Calculated properties

gaseous MgCl(OMe)⁺, doublet, cation of: chloro(methoxo)magnesium / ωB97X-D3(BJ) / Mg Hirshfeld charge: 0.93 e / Cl Hirshfeld charge: -0.27 e / Hirshfeld charge on the methoxy ligand: 0.35 e / Hirshfeld N<sub>α</sub> − N<sub>β</sub> for the Mg atom: 0.02 / Hirshfeld N<sub>α</sub> − N<sub>β</sub> for the Cl atom: 0.00 / Hirshfeld α − β electron population of the CH3O fragment: 0.98
gaseous MgH(iPr), name: hydrido(isopropyl)magnesium / ωB97X-D3(BJ) / Mg Hirshfeld charge: 0.59 e / Hirshfeld net atomic charge of the lone H substituent at the central Mg: -0.26 e / Hirshfeld charge on the isopropyl group: -0.33 e